Computed values

Task: estimate the rev-vdW-DF2 result for the surface dissociation step HCN* + * → CN* + H* on Co/Si-terminated CoSi₂(110) (remark: not checked against measurements).
Answer: reaction energy at infinite separation of the adsorbed species 0.37 eV

Q: What does HSE06 give for Cl_i in a-InGaZnO₄ (quench rate 270 K/ps) (at a site where it rests at charge -1 as a chloride ion, with Cl bonded to Zn at 2.39 Å, In at 2.53 Å, Ga at 2.57 Å, Fermi level at the conduction band minimum, against ½Cl2) (remark: a learned potential made the glass; not checked against measurements; one site in one model; includes a lasting rearrangement of the glass)?
A: The formation energy at charge -1 is -1.07 eV.

Q: What does r2SCAN give for an O atom (bonded to 2 In and 2 Zn; 3.22 Å from the defect) at an O vacancy holding one H (charge -1; as H on metal; the missing O was bonded to 2 In, 1 Ga and 1 Zn; nearest metals In at 2.0 Å, Zn at 2.0 Å, Ga at 2.5 Å, In at 2.6 Å and Zn at 3.1 Å) in amorphous 1:3:6 indium-gallium-zinc oxide (remark: not checked against measurements; a learned potential made the glass; the structure isn't a minimum in HSE06; metals trap two of the electrons, and in HSE06 such forms are almost never as stable as charge +1; includes a lasting rearrangement of the glass; without the cell's charged background, about 0.2 eV higher per unit of positive charge; with the core hole its sign may differ)?
A: The initial-state oxygen 1s core-electron binding energy minus its mean value in the film without defects is 0.10 eV and the O 1s binding energy shift without final-state effects, relative to the same atom in the absence of the defect is -0.20 eV.

Q: What does r2SCAN+rVV10 give for the reaction [C6H5N]H* + HfCp(NMe2)3 → [C6H5N]Hf(C5H5)(NMe2)2* + HNMe2 (HfCp(NMe2)3 = (cyclopentadienyl)tris(dimethylamido)hafnium) at a full inhibitor layer of aniline (bound by aniline + OH* → C6H6N* + H2O; 4.2 per nm²), less one molecule per cell, on amorphous HfO₂ with 6.7×10¹⁴ OH/cm² (surface cell area 1.19 nm²) (remark: not checked against measurements; an unconfirmed saddle; one patch of a glass that a learned potential made)?
A: The ETS − E(separated reactants) is 0.90 eV and the barrier height measured from the adsorbed state is 1.71 eV.

Task: estimate the r2SCAN+rVV10 + transition-state theory with a kT/h prefactor result for a near-interface N dangling bond back-bonded to two Si for Si₃N₄ on Si(001) (3.3 Å into the amorphous Si3N4 from interface 1, total charge 0, reaction: N-H + H′2 → N-H′ + HH′) (remark: one path at one site in one model; not checked against measurements).
Answer: log10 of the ZPE-corrected forward rate constant in s⁻¹ at 125 °C -22.0, log10 of the ZPE-corrected forward rate constant in s⁻¹ at 400 °C -7.5, decadic logarithm of the ZPVE-corrected rate constant of the reverse reaction in s⁻¹ at 125 °C -26.2 and decadic logarithm of the ZPVE-corrected rate constant of the reverse reaction in s⁻¹ at 400 °C -10.0

Task: estimate the transition-state theory on rev-vdW-DF2//r2SCAN+rVV10 result for the ligand transfer F* + AlCl(CH3)2 → CH3* + AlFCl(CH3), which hands CH3 to a top In atom (originally bonded to 3 O and 3 F) on fluorinated (111)-oriented slab of bixbyite In₂O₃ with 3.4 × 10¹⁴ fluorine atoms per cm² (1.78 nm² supercell) (remark: r2SCAN+rVV10 missed its lab check on barriers; a higher saddle may lie on the way; the barrier may be largely the molecule's release from another site; the products lie above the transition state).
Answer: lg(k/s⁻¹) at 150 °C, reactant already adsorbed -6.7, lg(k/s⁻¹) at 250 °C, reactant already adsorbed -3.1 and lg(k/s⁻¹) at 350 °C, reactant already adsorbed -0.6

Q: What does r2SCAN on HSE06 geometries give for O on N's site next to a vacancy of Al in wurtzite AlN in P63mc (charge 0, spin 1, about Cs symmetry, nucleus: Al with 4 N at 1.87 to 1.89 Å, 1.87 Å from the atom with the most spin, mean of 2 alike, the lower in isotropic coupling's size of 2 such) (remark: the isotropic part lacks core polarization)?
A: The ²⁷Al isotropic hyperfine coupling constant is -13.3 MHz and the b(²⁷Al) = (A∥ − A_iso)/2 is 0.34 MHz.

Task: estimate the r2SCAN+rVV10 result for Cu(110) + 22.3 H/nm² (adsorbed on the bare surface) (0.72 nm² supercell) (remark: this method missed its lab check on level shifts).
Answer: E_vac − EF 5.78 eV and work-function difference, modified minus unmodified surface 1.24 eV

Task: estimate the harmonic transition-state theory on r2SCAN+rVV10//rev-vdW-DF2 result for the reaction cyclo[CCCH(O)CHCHCH]* + O* → cyclo[CCCCH(O)CHCH]* + OH* on Mo(321) (remark: the same calculation in rev-vdW-DF2 missed its lab check on barriers).
Answer: lg(kf/s⁻¹) at 200 °C, site-normalised, unit coverages -6.9, lg(kf/s⁻¹) at 300 °C, site-normalised, unit coverages -3.4, lg(kf/s⁻¹) at 400 °C, site-normalised, unit coverages -1.0 and log10 of the reverse rate constant in s⁻¹ at 300 °C, per site at unit coverages 2.6

Task: estimate the r2SCAN result for Hf₀.₅Zr₀.₅O₂:Er (Pca2₁, 6.25% cation-site substitution, 1.56% of O sites vacant for charge balance) (single-domain (111) epitaxial film at +2% in-plane biaxial strain, single Hf₁₅Zr₁₅Er₂O₆₃ SQS, 1 ∥ long axis, 3 ∥ polarization defined relative to the fluorite phase) (remark: not checked against measurements).
Answer: piezoelectric tensor element e33 -1.30 C/m2, piezoelectric tensor element e31 -2.66 C/m2, piezoelectric tensor element e32 -1.97 C/m2, piezoelectric tensor element e15 -0.41 C/m2 and piezoelectric tensor element e24 0.69 C/m2

Q: What does transition-state theory on HSE06-D3(BJ)//r2SCAN+rVV10 with a CCSD(T) cluster correction give for the reaction SiH2Cl2(g) + Cl* → H* + SiHCl3(g) (exchange with a surface group; the two bonds swap partners) at a surface Ge atom on chlorine-covered germanium (111) surface (1.25 nm² supercell) (remark: not checked against measurements)?
A: The log₁₀ of the rate of crossing the barrier from the gas, per free site, in s⁻¹, at p = 1 Torr and T = 300 °C is -16.2, the log₁₀ of the rate of crossing the barrier from the gas, per free site, in s⁻¹, at p = 1 Torr and T = 400 °C is -13.6, the log₁₀ of the rate of crossing the barrier from the gas, per free site, in s⁻¹, at p = 1 Torr and T = 500 °C is -11.6, the common logarithm of the rate constant in s⁻¹ for the adsorbed reactant to cross the barrier at 300 °C is -7.7, the common logarithm of the rate constant in s⁻¹ for the adsorbed reactant to cross the barrier at 400 °C is -4.8 and the common logarithm of the rate constant in s⁻¹ for the adsorbed reactant to cross the barrier at 500 °C is -2.7.

Task: estimate the PBEsol ΔSCF on r2SCAN+rVV10 geometries result for a surface Ge atom (bonded to Si and Ge, and to Mo of the adsorbate; 0.5 Å below the adsorbate-free surface's top heavy atom) beside reacted MoO2Cl2 (split into ClMoO2 (on Ge and Si) and Cl (on Si)) on clean p(2×2)-reconstructed Si₀.₅Ge₀.₅(100) surface with asymmetric dimers (coverage = 0.82/nm2) (remark: its lab check passed, but had no case like this; one random arrangement of the alloy; a 3p hole stands in for the 3d one; other products may be lower).
Answer: Ge 3d5/2 core-level binding energy (CLBE, from the surface's pre-adsorption vacuum level, aligned to one measured peak) 34.34 eV and Ge 3d5/2 BE shift from the substrate signal 0.42 eV

Q: What does HISS give for oxygen vacancy near the interface of (0001)-oriented GaN with Al₂O₃ (a-Al₂O₃/GaN(0001) Ga-face, interface 1, 3.1 Å into the a-Al₂O₃, site bonded to 3 Al) (remark: one site in one model; shallow levels aren't counted; a lower structure may be missing)?
A: The preferred charge state in the p-type limit (Fermi level at the GaN VBM) is 2 e and the thermodynamically stable charge state at EF = E_CBM in GaN is 0.00 e.

Task: estimate the PBEsol result for C_O in an amorphous-Al₂O₃ stack between TaN(001) electrodes carrying 4.8×10¹⁴ additional O per cm² (2.1 Å from the outermost atomic plane of the electrode at interface 1, coordinated by 2 Al and 1 Ta, 8.0×10¹³ cm⁻²) (remark: one site in one model; its own relaxation would lower it; not checked against measurements).
Answer: ΔE_form (Fermi level of the electrode, bulk graphite and O₂ molecule references) 6.89 eV

Task: estimate the HSE06 on r2SCAN+rVV10 geometries result for a free-standing (100) film of 6 cation layers cut from polar orthorhombic (Pca21) Hf0.5Zr0.5O2 (polar axis c, Hf and Zr in alternate planes, with 2 HCl taken up on each face per 26 Å² cell) (remark: not checked against measurements).
Answer: surface energy γ (mean of both faces, relative to the crystal and free HCl at 0 K) 0.03 J m⁻², excess energy over the bulk monoclinic (P21/c) polymorph and free HCl molecules at 0 K 75.3 meV per cation, energy of the parent bulk crystal relative to the bulk monoclinic (P21/c) phase 66.5 meV per cation and adsorption energy per HCl relative to the bare film (negative if favorable) -1.126 eV

Task: estimate the RPBE ΔSCF on r2SCAN+rVV10 geometries result for a surface Co atom (bonded to 9 Co, and to Mo of the adsorbate; 0.2 Å below the adsorbate-free surface's top heavy atom) beside the adsorbed product of the step MoOCl4 → MoOCl3* + Cl* on clean Co(0001) (coverage = 1.19/nm2) (remark: its lab check passed, but had no case like this; its calibration, in a metal, may not carry over; the product may have lower forms; about the mean of a spin-split line).
Answer: Co 2p3/2 XPS peak position on a Fermi-referenced binding-energy scale calibrated with one measured line 778.43 eV

Task: estimate the HSE06 result for polar orthorhombic (Pca21) ZrO₂ with Ga on 3.12% of the cation sites and Nb on 3.12% of the cation sites (stress-free, one Zr₃₀GaNbO₆₄ SQS, monodomain, 1 = long axis, 3 = polarization direction with fluorite as the nonpolar reference) (remark: not checked against measurements).
Answer: C44 84 GPa, C55 74 GPa and C66 113 GPa

Task: estimate the HSE06 on r2SCAN geometries result for an O atom (bonded to 2 In and 2 Ga at 1.92 to 2.61 Å) in amorphous indium-gallium oxide (3:1 In:Ga) (pristine structure from quench run 4) (remark: such values missed their lab check; a learned potential made the glass).
Answer: ¹⁷O quadrupolar coupling constant C_Q -2.16 MHz

Task: estimate the HSE06 result for Y replacing Al in the Mo(110) / a-Al₂O₃ / Mo(110) stack with 6.2 O atoms per nm² in excess (distance 2.4 Å to the electrode's outermost atomic plane, interface 1, bonds to 5 O, 8.9×10¹³ cm⁻²) (remark: one site in one model; a hybrid's energy for a metal is a doubtful reference; not checked against measurements).
Answer: formation energy at the electrode's Fermi level (against hcp Y and fcc Al) -0.90 eV

Q: What does scalar-relativistic Hartree-Fock give for the sulfur–ruthenium neutral-atom pair in isolation (lowest electronic state found, head-on collision, vs. center-of-mass energy) (remark: not checked against measurements)?
A: The apsis of the collision at 1 eV is 1.782 Å, the apsis of the collision at 3 eV is 1.678 Å, the apsis of the collision at 10 eV is 1.492 Å, the apsis of the collision at 30 eV is 1.270 Å, the apsis of the collision at 100 eV is 1.012 Å and the apsis of the collision at 300 eV is 0.788 Å.

Task: estimate the ωB97M-V//ωB97X-D3(BJ) result for the gas-phase dissociative electron attachment e⁻ + Mg(NMe2)2 → Mg(NMe2)⁻ + NMe2 (remark: not checked against measurements).
Answer: thermodynamic threshold energy at 0 K 1.69 eV

Q: What does HSE06 (partly with r2SCAN force constants) + T-matrix and Boltzmann transport give for substitutional titanium on the gallium site in corundum-type gallium oxide (direction-averaged, q = +1, n_def = 1e20 cm⁻³, carrier-phonon scattering not included) (remark: the same calculation in r2SCAN missed its lab check on dopants that give free carriers; the defect's scattering is probably a little low)?
A: The lattice contribution to thermal conductivity at 300 K including boundary scattering with Lb = 20 nm is 5.53 W/(m K), the lattice contribution to thermal conductivity at 300 K including boundary scattering with Lb = 100 nm is 8.38 W/(m K) and the lattice contribution to thermal conductivity at 300 K including boundary scattering with Lb = 1000 nm is 12.1 W/(m K).

Q: What does HSE06+rVV10 on r2SCAN+rVV10 geometries give for individual Au atom on a free-standing 1H-WSe₂ membrane with a defect cut from its upper face by removing one W and three Se atoms bonded to it (adsorbed from above, 77-atom sheet supercell)?
A: The top filled electronic level, measured from the vacuum level on the side where the atom sits is -5.23 eV and the ε_LUMO relative to E_vac on the atom's side is -4.54 eV.

Task: estimate the r2SCAN result for a silicon interstitial in beta-silicon nitride (total magnetization (μB): 0 for q = -2, 1 for q = -3) (remark: a lower electronic state was found; one vibration describes it poorly; such values missed their lab check).
Answer: SHR in charge state -2, from the geometry of charge state -3 33, effective vibrational energy ħΩ of the charge -2 state along the -2/-3 configuration coordinate 38 meV, effective vibrational energy ħΩ of the charge -3 state along the -2/-3 configuration coordinate 44 meV and emission linewidth at 0 K for hole capture by the -3 charge state 0.40 eV

When InAs (F-43m) is measured, the defect level above the valence band is 25 meV (for Zn, acceptor) and the defect level above the valence band is 10 meV (for Zn, acceptor).
Q: What does DD-RSH-CAM + a hydrogenic model with r2SCAN's band mass give for substitutional zinc on the indium site in cubic indium arsenide in F4̄3m, No. 216 (remark: spin-orbit coupling matters here, and is left out; this method missed its lab check)?
A: The (-/0) defect level above the top of the valence band is 0.02 eV and the (-/0) defect level below the bottom of the conduction band is 0.51 eV.

Task: estimate the LAK with a full core hole on r2SCAN geometries result for an O atom (neighbours Ga at 1.82 Å (which has 4 O), In at 2.11 Å (5 O), Zn at 2.18 Å (4 O), In at 2.22 Å (6 O); 1.58 Å from the defect) at an O vacancy (charge +2; the missing O was bonded to 1 In, 2 Ga and 1 Zn; nearest metals Zn at 2.0 Å, In at 2.1 Å, Ga at 2.2 Å, Ga at 2.3 Å and In at 3.7 Å) in amorphous In-Ga-Zn oxide (In:Ga:Zn = 3:1:2) (1 eV broadening, energy scale calibrated to ZnO's measured peak) (remark: such values missed their lab check; a learned potential made the glass; includes a lasting rearrangement of the glass).
Answer: X-ray absorption onset E_onset at the O K edge (0.25 Mb criterion) 531.91 eV, O K-edge XAS centroid (528–548 eV) 538.85 eV, O K-edge XAS peak position (1st of 3 peaks) 534.0 eV, O K-edge photoabsorption peak location (no. 2 of 3) 537.9 eV and O K-edge XANES peak position (peak 3 of 3) 540.0 eV

Task: estimate the ωB97X-D3(BJ) result for gaseous FeI⁻ (quintet, anion of: iron monoiodide).
Answer: ZPVE 0.011 eV and harmonic frequency 177 cm^-1

Q: What does a collision-limit estimate on CCSD(T)//PBE0-D3(BJ) give for the gas-phase reaction TiCl(OH)3 → Ti(OH)3 + Cl (remark: not checked against measurements)?
A: The upper-bound log10 k(p→∞) at 200 °C, with k in s⁻¹ is -27.8, the upper-bound log10 k(p→∞) at 300 °C, with k in s⁻¹ is -20.0 and the upper-bound log10 k(p→∞) at 400 °C, with k in s⁻¹ is -14.5.

Q: What does transition-state theory on rev-vdW-DF2//r2SCAN+rVV10 give for the etch step CH3Cl(g) → CH3 (on 1 O) + Cl (on 1 Ti) (CH3Cl breaking its C-Cl bond) on unmodified anatase TiO₂(001) (1.28 nm² supercell) (remark: not checked against measurements)?
A: The log10 of the rate per vacant site in s⁻¹ for barrier crossing from the gas phase, 1 Torr and 25 °C is -5.0, the log10 of the rate per vacant site in s⁻¹ for barrier crossing from the gas phase, 1 Torr and 250 °C is -2.2, the log10 of the rate per vacant site in s⁻¹ for barrier crossing from the gas phase, 1 Torr and 600 °C is -0.4, the lg(k/s⁻¹) at 25 °C, reactant already adsorbed is -2.0, the lg(k/s⁻¹) at 250 °C, reactant already adsorbed is 4.0 and the lg(k/s⁻¹) at 600 °C, reactant already adsorbed is 7.3.

Task: estimate the PBEsol result for wurtzite-type Al₀.₇₅Sc₀.₂₅N containing O at 6.25% of anion sites and charge-balancing cation vacancies at 2.08% of cation sites ((0001) film, -1% biaxial strain, one Al₃₅Sc₁₂N₄₅O₃ SQS) (remark: the same calculation in r2SCAN+rVV10 missed its lab check).
Answer: kt² 11.9 %

Q: What does HSE06 ΔSCF on r2SCAN+rVV10 geometries give for a C atom (in C3H9OSi; bonded to 3 H and Si; one of 2 alike) of the adsorbed product of the step O-H* + SiMe3(OMe) → O-SiMe2(OMe)* + CH4 on a-SiO₂ with OH coverage of 4.1 nm⁻² (coverage = 0.69/nm2) (remark: not checked against measurements; one small patch, and a learned potential made the glass; the surface is metastable, as it has a lower form; the product may have lower forms)?
A: The core-level C 1s binding-energy shift (relative to C bonded to 3 H and Si in gaseous SiMe3(OMe)) is 0.13 eV.

Q: What does r2SCAN-D4/SMD//B3LYP-D4 give for Si–O bond cleavage at Si(OH)₂-O in the Si(OH)₂O(SiH₂O) ring (a cluster model of strained SiO₂) by H₃PO₄ in aqueous solution (3 extra explicit H2O, [etchant] = 1 M, associative pathway) (remark: this method missed its lab check; in ωB97M-V/SMD it lies below a neighboring minimum, so is no barrier from that side; a structure keeps a stray imaginary mode)?
A: The Gibbs free energy of the second transition state (H transfer) relative to the separated reactants at 25 °C is -2.8 kJ/mol.